Calculated properties

Formula; Space group; Case; Functional; Remark; Result; experiment
AuCu2Sn3; R-3; -; optB88-vdW; -; calculated electronic band gap 0.00 eV; -
SrYZn2Ga2; C2/m, no. 12; Ta replacing Sr, substituted fraction x = 1/4; SevenNet-0 (machine-learned potential); -; ΔE_sub 2.51 eV; -
K3F2Br; Immm, no. 71; S replacing Br, substituted fraction x = 1/5; hybrid DFT (HSE06); -; "a-axis lattice constant 4.280 angstrom; unit cell dimension b 5.305 angstrom; lattice parameter c 13.64 angstrom; mean dopant-site bond length (CN = 8) 3.440 angstrom; volumetric strain based on volume per atom -0.430 %"; -
Mn3P; Cmcm, no. 63; (001)-oriented surface, d_slab = 3.4 Å; PBEsol+DMFT; not the ground state; "max. long-lived d moment (PM state) 3.831 Bohr magnetons; maximum instantaneous local moment of a d shell 3.921 Bohr magnetons"; -
Heusler FeCo2Ga; -; Nb replacing Fe, substituted fraction x = 1/8; BEEF-vdW; -; "total spin moment ms of the cell 36.98 Bohr magnetons; maximum local spin moment 2.793 Bohr magnetons"; -
melilite-type Ba2CuGe2O7; -; (100)-oriented surface, d_slab = 8.5 Å; HISS; -; CBM depth below vacuum 2.47 eV; -
TaNb2MoS8; P-6m2, no. 187; Sc replacing Ta, substituted fraction x = 1/4; MS-PBEl; doubtful: it includes the strain energy of another functional's geometry; ΔE_sub -0.42 eV; -
Ti2WMoTe8; P-6m2, no. 187; -; rVV10; -; DOS within ~0.4 eV of EF 0.430 states/eV per atom; -
A15 Nb3Pt; -; Si replacing Pt, substituted fraction x = 1/8; HSE12s; -; DOS within ~0.4 eV of EF 0.702 states/eV per atom; -
YZr2Zn9; C2/m, no. 12; Nb replacing Zr, substituted fraction x = 1/6; DFT (PBEsol); -; ΔE_sub 0.57 eV; -
TaAl; I41/amd; -; DFT (r2SCAN); -; heat of formation -0.23 eV/atom; TaAl (phase not stated): formation enthalpy -19.2 kcal/mol, or -0.416 eV/atom (298 K)
orthorhombic BeSiN2; -; Se replacing N (site 2 of 2), substituted fraction x = 1/32; r2SCAN0; -; "calculated largest Eg near the Fermi energy 3.435 eV; calculated energy gap between occupied and unoccupied states 3.372 eV; total spin moment ms of the cell 1 Bohr magnetons; maximum local spin moment 0.158 Bohr magnetons"; -
Hf2ZrNbN4; I-4m2; (100) surface, 9.0 Å film; DFT (r2SCAN); -; E_vac − EF 2.31 eV; -
MoRu2Si; P4/mmm, no. 123; neutral Mo-site vacancy, cell size N_atoms = 32; DFT (r2SCAN); -; "mean outward NN displacement Δr around the defect -0.005 angstrom; maximum host-atom displacement Δr_max 0.082 angstrom"; -
RhPt2Cu8; C2/m, no. 12; neutral Rh on the Cu site (site 4 of 4), cell size N_atoms = 33; HISS; -; DOS within ~0.4 eV of EF 0.293 states/eV per atom; -
Ru3Ir3Co; R3m, no. 160; -; PET-OMat-S (machine-learned potential); -; heat of formation 0.03 eV/atom; -
Ti2GeN; R-3m; neutral Ti vacancy, 28-atom cell, from the pure elements; PET-OMAD-S (machine-learned potential); -; formation enthalpy 2.16 eV; -
CrRuIrGa; F-43m, no. 216; -; DFT (LDA); not the ground state; "DOS within ~0.2 eV of EF 0.632 states/eV per atom; Fermi velocity averaged over the Fermi surface 1.357 10⁵ m/s; DOS spin polarization near EF 93.78 %; maximum local spin moment 1.997 Bohr magnetons"; -
ZrTiSiGe; Pm, no. 6; (010)-oriented surface, d_slab = 5.5 Å; vdW-DF3-opt2; -; E_vac − EF 4.13 eV; -
W2GeSi3; Immm, no. 71; (010)-oriented surface, d_slab = 4.0 Å; DFT (r2SCAN); -; E_vac − EF 4.56 eV; -
Y3PdAl3Si2; -; (10-10) surface slab, approximately 12 Å thick, indexed in the ordered unit cell, with Lu on the outermost Y sites; HISS; -; calculated electronic band gap 0.00 eV; -
TaNb2Mo3; Amm2, no. 38; -; DFT (PBEsol); -; bulk elastic modulus 235 GPa; -
Fe2GeSi; P4/mmm; (110) surface, 9.9 Å film; DFT (LDA); -; DOS within ~0.2 eV of EF 0.766 states/eV per atom; -
CsKPdH4; I-4m2, no. 119; (100)-oriented surface, d_slab = 12.1 Å; HISS+SOC; -; IP 5.61 eV; -
MgLaIr2Ge2; P-3m1, no. 164; (10-10)-oriented surface, d_slab = 7.5 Å; DFT (PBEsol); doubtful; DOS within ~0.2 eV of EF 0.707 states/eV per atom; -
Cu7Al6; R-3m, no. 166; (10-11)-oriented surface, d_slab = 8.3 Å; DFT (PBEsol); -; DOS within ~0.2 eV of EF 0.341 states/eV per atom; -
Zn2In2PNO2; Pm, no. 6; -; SCAN+rVV10; doubtful: it includes the strain energy of another functional's geometry; heat of formation -0.78 eV/atom; -
NiSnSb; R-3m, no. 166; (0001)-oriented surface, d_slab = 7.0 Å; DFT (PBEsol); -; surface formation energy 0.51 J m⁻²; -
Nb8Fe2PdSb4; C2, no. 5; Hf replacing Nb, substituted fraction x = 1/16; mTASK; -; DOS within ~0.4 eV of EF 0.617 states/eV per atom; -
HfVS2Se2; -; neutral Hf-site vacancy in a sheet, cell size N_atoms = 36; hybrid DFT (HSE06); doubtful; E_vac − EF 6.13 eV; -
RhCoNiAl3; P3m1, no. 156; -; DFT (PBEsol); -; "a-axis lattice constant 4.092 angstrom; lattice parameter c 5.027 angstrom; density ρ 6.867 g/cm3; average nearest-neighbor distance 2.475 angstrom; minimum nearest-neighbour distance 2.455 angstrom"; -
BaNbP2O8; C2/m, no. 12; -; HISS; doubtful: the average over energy may be far from the value at the Fermi level itself, and can even change the other way; DOS within ~0.4 eV of EF 0.181 states/eV per atom; -